SrLaNi8B2 (P6/mmm, No. 191) was studied in r²SCAN, where its La NQCC (absolute value) equals 61.3 MHz, its highest La NQR frequency equals 13.1 MHz, its Vzz(B) equals -0.41 ×10²¹ V/m², its asymmetry parameter η of the B EFG tensor equals 0.00, its B NQCC (absolute value) equals 0.399 MHz and its highest B NQR frequency equals 0.199 MHz.
Within r2SCAN+rVV10, C13H8Br3CuN2O (Pc, No. 7) is found to have an O NQCC (absolute value) of 8.82 MHz and a highest O NQR frequency of 2.59 MHz.